DFT results

At the transition-state theory on HSE06-D3(BJ)//r2SCAN+rVV10 level, the reaction SiMe3(NMe2) → SiMe3* + NMe2* (SiMe3(NMe2) = (dimethylamino)trimethylsilane) on a-TiO$_{2}$ with a surface OH coverage of 4.1 per nm² (1.46 nm² cell, gas at 10 Pa) (remark: r2SCAN+rVV10 missed its lab check on sticking probabilities; one patch of a glass that a learned potential made; with estimated vibrations) shows a log10 of the rate constant of the reaction from the adsorbed state in s⁻¹ (250 °C) of 3.3.